Co_Ru substitution at the Σ3 (111)[11̄0] STGB in CsCl-type RuAl, solute coverage 6.49 atoms/nm² by PBEsol + Landauer transport (remark: the same calculation in r2SCAN missed its lab check on pure metals' clean boundaries; the functionals differ widely on the added resistance; what a magnetic solute adds depends strongly on the functional; the functionals differ on the solute's moment; may not be converged; its magnetic state is unsure) → specific resistance of the spin-up channel 1.92 fΩ m², RA of the spin-down channel alone 1.92 fΩ m²
Mn at the Σ3 (111)[1-10] symmetric tilt grain boundary (coherent twin) in fcc Cu, substituting for Cu, 1.51 solute atoms per nm² by PBEsol + Landauer transport (remark: the same calculation in r2SCAN missed its lab check on pure metals' clean boundaries; the solute hardly binds there; the solute's site lies off the boundary plane; what a magnetic solute adds depends strongly on the functional; may not be converged) → specific resistance of the spin-up channel 0.0847 fΩ m², RA of the spin-down channel alone 0.348 fΩ m²
Co_Ni substitution at the Σ3 (112)[11̄0] STGB in CsCl-type NiAl, solute coverage 2.49 atoms/nm² by LDA + Landauer transport (remark: the same calculation in r2SCAN missed its lab check on pure metals' clean boundaries; the solute hardly binds there; the solute's site lies off the boundary plane; what a magnetic solute adds depends strongly on the functional; the functionals differ on the solute's moment; may not be converged; its magnetic state is unsure) → specific resistance of the spin-up channel 0.691 fΩ m², RA of the spin-down channel alone 0.691 fΩ m²
Co solute at the (101̄2)[12̄10] STGB in hcp Ru, replacing Ru, 2.92 solute atoms per nm² by PBEsol + Landauer transport (remark: the same calculation in r2SCAN missed its lab check on pure metals' clean boundaries; what a magnetic solute adds depends strongly on the functional; the functionals differ on the solute's moment; may not be converged; its magnetic state is unsure) → specific resistance of the spin-up channel 0.998 fΩ m², RA of the spin-down channel alone 0.998 fΩ m²
Co at the Σ5 (210)[001] symmetric tilt grain boundary in fcc Rh, substituting for Rh, 1.24 solute atoms per nm² by PBEsol + Landauer transport (remark: the same calculation in r2SCAN missed its lab check on pure metals' clean boundaries; what a magnetic solute adds depends strongly on the functional; may not be converged) → specific resistance of the spin-up channel 0.703 fΩ m², RA of the spin-down channel alone 0.681 fΩ m²